{"compound": "interstitial Ga near the a-SiO2/a-InGaZnO4 interface (model 2)", "system": "0.9 Å from interface 2 on the a-InGaZnO4 side, q = +3: 5 O neighbours, q = +1: 3 O + 1 Si neighbours", "method": "HISS", "remark": "one site in one model; the glass itself may hold the carrier; includes a wider rearrangement of the stack; not converged with the cell's size; an unsure charge correction; the same calculation in HSE06 missed its lab check", "transition level above valence band of amorphous InGaZnO4 (+3/+1) [eV]": 3.45}